formula & space group & method & formation energy from the elements [eV atom⁻¹] \\
\hline
TlSc₂₃Se₂₄S₂₄ & P1, #1 & r²SCAN & -1.6 \\
KHfTa2N4 & P-3m1 & GGA-PBEsol & -1.2 \\